Q: What does optB88-vdW//rev-vdW-DF2 give for MoOCl4* → MoOCl3* + Cl* on Mo(321) precovered with 7.2 CO/nm² (1.11 nm² cell) (remark: the same calculation in rev-vdW-DF2 missed its lab check on clean surfaces' barriers; the layer rearranges into a higher form than its reference, and a lower one may exist; any barrier to entering the layer is left out)?
A: The apparent activation energy relative to the gas-phase reactant is -4.26 eV.

Task: estimate the optB88-vdW//rev-vdW-DF2 result for the reaction HI* → H* + I* on Ir(111) precovered with 1.9 (Cp) per nm² (1.61 nm² cell) (remark: the same calculation in rev-vdW-DF2 missed its lab check on clean surfaces' barriers; the layer has a lower arrangement that the search missed; counts from the reactant's rearranged layer; the top may be too high, as its layer is in a higher form than the reactant's; any barrier to entering the layer is left out; the saddle is mainly another motion than the bond's breaking).
Answer: apparent activation energy relative to the gas-phase reactant -0.29 eV

Task: estimate the rev-vdW-DF2 result for the reaction RuCl4* → RuCl3* + Cl* on Ru(0001) precovered with 5.9 Cl per nm² (1.02 nm² cell) (remark: this method missed its lab check on clean surfaces' barriers; the barrier may be too high, as the path starts above the reactants' lowest state; any barrier to entering the layer is left out; only an estimate, as no saddle converged).
Answer: apparent activation energy relative to the gas-phase reactant -2.42 eV